Calculations on a surface Hf atom (bonded to 4 O, and to 2 O of the adsorbate; 0.8 Å below the adsorbate-free surface's top heavy atom) beside intact adsorbed Mo(CO)6 on clean monoclinic HfO2(001) surface (adsorbate coverage of 0.95 per nm²) with r2SCAN+rVV10 (remark: the surface is metastable, as it has a lower form; a bond of the surface opens) yield a shortest Hf–O bond length of 1.92 angstrom, a largest bonded Hf–O distance of 2.13 angstrom, a minimum Hf–O bond distance to the adsorbed species of 2.22 angstrom and a maximum Hf–O bond distance to the adsorbate of 2.34 angstrom.